## *BH3 → *BH2 + *H on Mo(110) predosed with iodine to 6.2 atoms nm⁻², slab cell with a surface area of 1.12 nm²
optB88-vdW//rev-vdW-DF2 results
remark: the same calculation in rev-vdW-DF2 missed its lab check on clean surfaces' barriers; any barrier to entering the layer is left out
energy of the transition state relative to the gas-phase reactant: -1.61 eV

## CH3OH* → CH2OH* + H* step on the (211) facet of Rh precovered with 1.7 hfac per nm², 1.78 nm² cell, hfac: hexafluoroacetylacetonate
rev-vdW-DF2 results
remark: this method missed its lab check on clean surfaces' barriers; the layer has a lower arrangement that the search missed; the layer rearranges into a higher form than its reference, and a lower one may exist; the search may have missed a lower arrangement of the layer; any barrier to entering the layer is left out
energy of the transition state relative to the gas-phase reactant: -0.65 eV

## BH3* dissociating to BH2* + H* on Ru(0001) at 3.1 Me-amd/nm², 1.59 nm² cell, Me-amd: N,N'-dimethylacetamidinate
r2SCAN+rVV10//rev-vdW-DF2 results
remark: the same calculation in rev-vdW-DF2 missed its lab check on clean surfaces' barriers; any barrier to entering the layer is left out
energy of the transition state relative to the gas-phase reactant: -2.72 eV

## reaction Cu(P(CH3)3)(acac)* → Cu(acac)* + P(CH3)3* on Al-terminated θ-CuAl2(001) precovered with 1.6 acac per nm², 1.83 nm² cell, acac: acetylacetonate
optB88-vdW//rev-vdW-DF2 results
remark: the same calculation in rev-vdW-DF2 missed its lab check on clean surfaces' barriers; the saddle has no imaginary mode on a rigid slab; the surface itself rearranges; any barrier to entering the layer is left out
energy of the transition state relative to the gas-phase reactant: -3.45 eV